Simulation summary

| crystal | space group | theory | formation energy [eV per atom] | experimental value |
|---|---|---|---|---|
| α-UO3 | P-3m1 | r²SCAN+U | -3.07 | UO3 (γ): formation enthalpy = -3.171 eV/atom (298.15 K) |
| KHF₂ | C2 | r²SCAN | -2.42 | KHF2 (I4/mcm): formation enthalpy = -927.7 kJ/mol, or -2.404 eV/atom (298.15 K) |
| Au20Te3S7 | P1 | HSEsol | -0.02 | - |
| CsMnN2 | Fd-3m | r²SCAN | -0.33 | - |